DFT results

rVV10 gives Kr in Fm3̄m (+2% (111) biaxial strain) a hole mass (harmonic mean over directions) of 1.671 m_e, an energy relative to the unstrained cell of 0.550 meV/atom and a mean in-plane stress, positive in tension of 0.210 GPa.
DFT-HSE06 predicts that Ca₂TeF₂ in P3̄m1 (-0.5% (112̄0) biaxial strain) (remark: doubtful) has a hole mass (harmonic mean over directions) of 0.597 m_e.
DFT-PBEsol predicts that C4H7I2NTe2 in Cc (+3.6% uniaxial strain along [001], other dimensions held) has a hole mass (harmonic mean over directions) of 3.085 m_e.
r²SCAN+D3(BJ) predicts that C₁₈H₁₂F₄ in P1̄ (remark: doubtful) has a hole mass (harmonic mean over directions) of 0.583 m_e.
DFT-r2SCAN gives Tl₂NbO₃F in I4mm (-1.5% [100] uniaxial strain) (remark: doubtful) a hole mass (harmonic mean over directions) of 1.672 m_e.
TASK gives Ag2BaNb2O7 in I4/mmm a hole mass (harmonic mean over directions) of 1.766 m_e.
DFT-PBEsol gives YGeTaO₆ in P3̄1c (remark: doubtful) a hole mass (harmonic mean over directions) of 1.497 m_e.
DFT-r2SCAN gives Ga₄Se₃S in P6₃mc (uniaxial [11̄00] strain of +2.4%, laterally clamped) a hole mass (harmonic mean over directions) of 0.357 m_e.
DFT-PBEsol gives Zn2TiO4 in P4322 (remark: doubtful) a hole mass (harmonic mean over directions) of 1.650 m_e.
mTASK predicts that C₂H₂BClF₃N in P1̄ (remark: doubtful) has a hole mass (harmonic mean over directions) of 7.447 m_e.
r²SCAN+D3(BJ) gives SbGaO₃ in P4mm a hole mass (harmonic mean over directions) of 0.561 m_e.
DFT-PBEsol predicts that SrSbAsO₆ in P312 (remark: doubtful) has a hole mass (harmonic mean over directions) of 4.157 m_e.
MVS gives LuGaB₂O₆ in R3̄ (+3% (0001) biaxial strain) a hole mass (harmonic mean over directions) of 2.176 m_e.
HSE06+D3(BJ) gives C₉H₅F₃MoO₃ in P1 (at a pressure of 2 GPa) (remark: doubtful) a hole mass (harmonic mean over directions) of 7.902 m_e.
DFT-r2SCAN gives CdPb₃S₃Se in Pmmm a hole mass (harmonic mean over directions) of 0.110 m_e.
DFT-PBEsol gives Ca5MgTe5S in Cm (+0.75% biaxial strain in the (100) plane) a hole mass (harmonic mean over directions) of 0.366 m_e, an energy relative to the unstrained cell of 0.677 meV/atom and a mean in-plane stress, positive in tension of 0.560 GPa.
DFT-PBEsol gives lanthanum niobium sulfide (LaNbS₄) in I4₁/a a hole mass (harmonic mean over directions) of 0.937 m_e.
DFT (LDA) predicts that Ca2Ti2SnO8 in C2/m (+3% uniaxial strain along [001]) has a hole mass (harmonic mean over directions) of 2.429 m_e.
DFT-PBEsol gives CdCN₂ in P6₃/mmc (remark: doubtful) a hole mass (harmonic mean over directions) of 1.162 m_e.
DFT-PBEsol gives strontium magnesium zinc antimonide (Sr₄MgZnSb₄) in Cm (+1.5% (001) biaxial strain) a hole mass (harmonic mean over directions) of 0.365 m_e, an energy relative to the unstrained cell of 2.679 meV/atom and a mean in-plane stress, positive in tension of 0.893 GPa.
DFT-r2SCAN gives Mg₂Pb₃Se₃S₂ in Imm2 a hole mass (harmonic mean over directions) of 0.303 m_e.
MS0 gives iron niobium sulfide (FeNb₂S₆) in Cm (+0.8% [010] uniaxial strain) (remark: doubtful) a hole mass (harmonic mean over directions) of 1.853 m_e.
DFT-r2SCAN gives HfSn₃S₇Se in R3m (remark: doubtful) a hole mass (harmonic mean over directions) of 1.171 m_e.
DFT-r2SCAN gives MgGeO3 in P21/m (+3% uniaxial strain along [010], other dimensions held) a hole mass (harmonic mean over directions) of 3.216 m_e.